Formula	Space group	Theory	Permittivity at 633 nm (ε1)	Permittivity at 633 nm (ε2)
PuGe3	Pm-3m	r²SCAN	-12	40
LaSc2S3	P-3m1	r²SCAN	-4.8	1.9
Zr2Rh5Sb	Pbam	r²SCAN	11	30
ScZrPdPt	F-43m, No. 216	r²SCAN	-7.9	8.9
Pd5CuAu4	P4/mmm, No. 123	r²SCAN	-7.7	16
Ca6Pd5Sn	Immm, No. 71	r²SCAN	-11	8.6
Zr2GaN	P63/mmc, No. 194	r²SCAN	5.8	22
La4SiSe2S	P2/m, No. 10	r2SCAN+rVV10	2.7	6.3
HfAsS	Immm	r²SCAN	16	16
BaAuZn2Al	I4mm, No. 107	r²SCAN	-16	20
YbTa2B6	P6/mmm	r²SCAN	0.82	20
YZr4Zn5	P4/mmm	r²SCAN	4.4	25